Calculations on the reaction Rh(C2H4)2Cp(g) + 49/4 O2(g) → Rh(s) + 9 CO2(g) + 13/2 H2O(g) with RPBE//rev-vdW-DF2 (remark: this method missed its lab check, putting depositions too far uphill) yield a reaction energy (electronic) of -51.02 eV, a ΔG at 200 °C with each gas at 1 bar of -51.86 eV, a ΔG at 300 °C with each gas at 1 bar of -52.11 eV and a ΔG at 400 °C with each gas at 1 bar of -52.36 eV. Calculations on the reaction Ru(EtCp)2(g) + 5 CH3CH2OH(g) → Ru(s) + 5 CH3CHO(g) + 7 C2H4(g) with rev-vdW-DF2 (remark: this method missed its lab check, putting depositions too far uphill) yield a reaction energy (electronic) of 6.77 eV, a ΔG at 200 °C with each gas at 1 bar of 0.91 eV, a ΔG at 300 °C with each gas at 1 bar of -0.14 eV and a ΔG at 400 °C with each gas at 1 bar of -1.17 eV. Calculations on the heterogeneous reaction IrH(CO)4(gas) + 4 H2O(gas) → Ir(solid) + 4 CO2(gas) + 9/2 H2(gas) with rev-vdW-DF2 (remark: this method missed its lab check, putting depositions too far uphill) yield a reaction energy (electronic) of -0.48 eV, a ΔG at 200 °C with each gas at 1 bar of -2.64 eV, a ΔG at 300 °C with each gas at 1 bar of -2.95 eV and a ΔG at 400 °C with each gas at 1 bar of -3.27 eV. Calculations on the reaction 8 Al(C2H5)3(g) + RuCl2(CO)3(g) → RuAl6(s) + 2 AlCl(g) + 12 C2H4(g) + 12 C2H6(g) + 3 CO(g) with rev-vdW-DF2 (remark: this method missed its lab check, putting depositions too far uphill) yield a reaction energy (electronic) of 2.35 eV, a ΔG at 200 °C with each gas at 1 bar of -10.43 eV, a ΔG at 300 °C with each gas at 1 bar of -12.91 eV and a ΔG at 400 °C with each gas at 1 bar of -15.32 eV. Calculations on the reaction Al(CH3CH(CH2)CH3)3(g) + Ni(EtCp)2(g) → NiAl(s) + 2 cyclo[C(CHCH3)CHCHCHCH](g) + 3 CH3C(CH2)CH3(g) + 5/2 H2(g) with RPBE//rev-vdW-DF2 (remark: this method missed its lab check, putting depositions too far uphill) yield a reaction energy (electronic) of 1.16 eV, a ΔG at 200 °C with each gas at 1 bar of -3.40 eV, a ΔG at 300 °C with each gas at 1 bar of -4.20 eV and a ΔG at 400 °C with each gas at 1 bar of -5.01 eV. With rev-vdW-DF2, we obtain for the reaction 6 Pt(CH2CHCH2)2(g) + 5 SiH3N(CH3)2(g) → Pt6Si5(s) + 12 CH3CHCH2(g) + 4 HN(CH3)2(g) + CH3NCH2(g) (remark: this method missed its lab check, putting depositions too far uphill) a reaction energy (electronic) of -17.28 eV, a ΔG at 200 °C with each gas at 1 bar of -21.36 eV, a ΔG at 300 °C with each gas at 1 bar of -22.39 eV and a ΔG at 400 °C with each gas at 1 bar of -23.39 eV. Calculations on the reaction Mo((CH3)3CN)2(N(CH3)2)2(g) + Zn(C2H5)2(g) → Mo(s) + Zn(g) + 2 CH3C(CH2)CH3(g) + 2 C2H4(g) + 4 HCN(g) + 6 H2(g) with optB88-vdW//rev-vdW-DF2 (remark: this method missed its lab check, putting depositions too far uphill) yield a reaction energy (electronic) of 10.78 eV, a ΔG at 200 °C with each gas at 1 bar of 0.39 eV, a ΔG at 300 °C with each gas at 1 bar of -1.41 eV and a ΔG at 400 °C with each gas at 1 bar of -3.22 eV. Calculations on the reaction NbCl5(g) + 11/2 Si2Cl6(g) + H2(g) → NbSi2(s) + 9 SiCl4(g) + 2 HCl(g) with r2SCAN+rVV10//rev-vdW-DF2 (remark: this method missed its lab check, putting depositions too far uphill) yield a reaction energy (electronic) of -1.16 eV, a ΔG at 200 °C with each gas at 1 bar of -3.07 eV, a ΔG at 300 °C with each gas at 1 bar of -3.42 eV and a ΔG at 400 °C with each gas at 1 bar of -3.76 eV. With r2SCAN+rVV10//rev-vdW-DF2, we obtain for the reaction MoH2Cp2(g) + 4 SiH3Cl(g) → MoSi2(s) + CpH(g) + 2 SiCl2(g) + 5/2 C2H2(g) + 13/2 H2(g) (remark: this method missed its lab check, putting depositions too far uphill) a reaction energy (electronic) of 7.35 eV, a ΔG at 200 °C with each gas at 1 bar of 2.34 eV, a ΔG at 300 °C with each gas at 1 bar of 1.40 eV and a ΔG at 400 °C with each gas at 1 bar of 0.45 eV. With RPBE//rev-vdW-DF2, we obtain for the reaction 2 Ni(CO)4(g) + 3 SiH2I2(g) → Ni2Si(s) + 2 SiHI3(g) + 8 CO(g) + 2 H2(g) (remark: this method missed its lab check, putting depositions too far uphill) a reaction energy (electronic) of 3.82 eV, a ΔG at 200 °C with each gas at 1 bar of -0.91 eV, a ΔG at 300 °C with each gas at 1 bar of -1.80 eV and a ΔG at 400 °C with each gas at 1 bar of -2.69 eV. Calculations on the reaction 3 Ir(acac)3(g) + 10 SiH2I2(g) → Ir3Si5(s) + 5 SiI4(g) + 9/2 CH3CHCH2(g) + 9 CH2CO(g) + 9/2 C2H4(g) + 9/2 CO2(g) + 10 H2(g) (acac: acetylacetonate) with r2SCAN+rVV10//rev-vdW-DF2 (remark: this method missed its lab check, putting depositions too far uphill) yield a reaction energy (electronic) of 11.24 eV, a ΔG at 200 °C with each gas at 1 bar of -8.11 eV, a ΔG at 300 °C with each gas at 1 bar of -11.70 eV and a ΔG at 400 °C with each gas at 1 bar of -15.27 eV. Calculations on Ni(PF3)4(g) + 6 SiH2Cl2(g) → NiSi2(s) + 4 SiHCl3(g) + 4 PF3(g) + 4 H2(g) with RPBE//rev-vdW-DF2 (remark: this method missed its lab check, putting depositions too far uphill) yield a reaction energy (electronic) of 0.48 eV, a ΔG at 200 °C with each gas at 1 bar of -2.86 eV, a ΔG at 300 °C with each gas at 1 bar of -3.46 eV and a ΔG at 400 °C with each gas at 1 bar of -4.07 eV. With r2SCAN+rVV10//rev-vdW-DF2, we obtain for the reaction 3 MoCl4(g) + 7/2 SiH2I2(g) → Mo3Si(s) + 5/2 SiCl2(g) + 7 HCl(g) + 7 I(g) (remark: this method missed its lab check, putting depositions too far uphill) a reaction energy (electronic) of 13.73 eV, a ΔG at 200 °C with each gas at 1 bar of 8.40 eV, a ΔG at 300 °C with each gas at 1 bar of 7.32 eV and a ΔG at 400 °C with each gas at 1 bar of 6.24 eV. Calculations on the reaction 3 Rh(acac)3(g) + 8 SiH2I2(g) → Rh3Si4(s) + 4 SiI4(g) + 9 CH3CCH(g) + 9 CH2CO(g) + 7/2 H2(g) + 9 H2O(g) (acac: acetylacetonate) with optB88-vdW//rev-vdW-DF2 (remark: this method missed its lab check, putting depositions too far uphill) yield a reaction energy (electronic) of 23.50 eV, a ΔG at 200 °C with each gas at 1 bar of 3.82 eV, a ΔG at 300 °C with each gas at 1 bar of 0.07 eV and a ΔG at 400 °C with each gas at 1 bar of -3.65 eV. With optB88-vdW//rev-vdW-DF2, we obtain for the reaction Ta((CH3)3CN)(N(CH3)2)3(g) + 9/2 [AlH(CH3)2]2(g) → Al3Ta(s) + 6 Al(CH3)3(g) + (CH3)3CNH2(g) + 3 CH3NCH2(g) + 5 H2(g) (remark: this method missed its lab check, putting depositions too far uphill) a reaction energy (electronic) of 6.60 eV, a ΔG at 200 °C with each gas at 1 bar of -0.55 eV, a ΔG at 300 °C with each gas at 1 bar of -1.90 eV and a ΔG at 400 °C with each gas at 1 bar of -3.24 eV. Calculations on the reaction TiI4(g) + 10/3 SiH3CH3(g) → TiSi2(s) + 4/3 SiI3CH3(g) + 4 H2(g) + 2 CH4(g) with r2SCAN+rVV10//rev-vdW-DF2 (remark: this method missed its lab check, putting depositions too far uphill) yield a reaction energy (electronic) of -0.84 eV, a ΔG at 200 °C with each gas at 1 bar of -2.13 eV, a ΔG at 300 °C with each gas at 1 bar of -2.39 eV and a ΔG at 400 °C with each gas at 1 bar of -2.65 eV. With optB88-vdW//rev-vdW-DF2, we obtain for the reaction RuCp2(g) + Al(C2H5)3(g) → RuAl(s) + 2 CpH(g) + 3 C2H4(g) + 1/2 H2(g) (remark: this method missed its lab check, putting depositions too far uphill) a reaction energy (electronic) of 1.42 eV, a ΔG at 200 °C with each gas at 1 bar of -1.28 eV, a ΔG at 300 °C with each gas at 1 bar of -1.79 eV and a ΔG at 400 °C with each gas at 1 bar of -2.28 eV. With optB88-vdW//rev-vdW-DF2, we obtain for the reaction Ti(N(CH3)2)4(g) + 3/2 [AlCl3]2(g) + 5/2 H2(g) → Al3Ti(s) + 4 CH3NCH2(g) + 9 HCl(g) (remark: this method missed its lab check, putting depositions too far uphill) a reaction energy (electronic) of 16.92 eV, a ΔG at 200 °C with each gas at 1 bar of 10.72 eV, a ΔG at 300 °C with each gas at 1 bar of 9.58 eV and a ΔG at 400 °C with each gas at 1 bar of 8.44 eV. Calculations on the reaction 2 Ru(chd)(CO)3(g) + 3 SiH4(g) → Ru2Si3(s) + 2 C6H6(g) + 6 CO(g) + 8 H2(g) (chd: 1,3-cyclohexadiene) with optB88-vdW//rev-vdW-DF2 (remark: this method missed its lab check, putting depositions too far uphill) yield a reaction energy (electronic) of 1.84 eV, a ΔG at 200 °C with each gas at 1 bar of -5.77 eV, a ΔG at 300 °C with each gas at 1 bar of -7.15 eV and a ΔG at 400 °C with each gas at 1 bar of -8.55 eV. Calculations on the reaction Cu(P(CH3)3)(acac)(g) + 3 Al(CH3)3(g) → CuAl2(s) + Al(acac)(CH3)2(g) + P(CH3)3(g) + 7/3 CH3CCH(g) + 35/6 H2(g) (acac: acetylacetonate) with optB88-vdW//rev-vdW-DF2 (remark: this method missed its lab check, putting depositions too far uphill) yield a reaction energy (electronic) of 3.98 eV, a ΔG at 200 °C with each gas at 1 bar of 0.03 eV, a ΔG at 300 °C with each gas at 1 bar of -0.59 eV and a ΔG at 400 °C with each gas at 1 bar of -1.22 eV. Calculations on the reaction 5/4 Mo3Si(s) + SiH4(g) → 3/4 Mo5Si3(s) + 2 H2(g) with rev-vdW-DF2 (remark: not checked against measurements) yield a reaction energy (electronic) of -0.94 eV, a ΔG at 200 °C with each gas at 1 bar of -1.47 eV, a ΔG at 300 °C with each gas at 1 bar of -1.57 eV and a ΔG at 400 °C with each gas at 1 bar of -1.67 eV. Calculations on the reaction 2 NiAl(s) + Al(CH3CH(CH2)CH3)3(g) → Ni2Al3(s) + 21/4 C(s) + 27/4 CH4(g) with r2SCAN+rVV10//rev-vdW-DF2 (remark: this method missed its lab check, putting depositions too far uphill) yield a reaction energy (electronic) of -3.15 eV, a ΔG at 200 °C with each gas at 1 bar of -6.96 eV, a ΔG at 300 °C with each gas at 1 bar of -7.66 eV and a ΔG at 400 °C with each gas at 1 bar of -8.35 eV. With RPBE//rev-vdW-DF2, we obtain for the reaction 2 IrSi(s) + Si2Cl6(g) → 1/2 Ir4Si5(s) + 3/2 SiCl4(g) (remark: not checked against measurements) a reaction energy (electronic) of -0.38 eV, a ΔG at 200 °C with each gas at 1 bar of -0.59 eV, a ΔG at 300 °C with each gas at 1 bar of -0.63 eV and a ΔG at 400 °C with each gas at 1 bar of -0.67 eV. With rev-vdW-DF2, we obtain for the reaction Ti(CH3CH(CH3)O)4(g) + Al(C2H5)3(g) → TiAl(s) + 2 CH3CH2CH3(g) + 2 CH3CHCH2(g) + C2H4(g) + 4 CO(g) + 11/2 H2(g) (remark: this method missed its lab check, putting depositions too far uphill) a reaction energy (electronic) of 12.22 eV, a ΔG at 200 °C with each gas at 1 bar of 2.30 eV, a ΔG at 300 °C with each gas at 1 bar of 0.57 eV and a ΔG at 400 °C with each gas at 1 bar of -1.15 eV.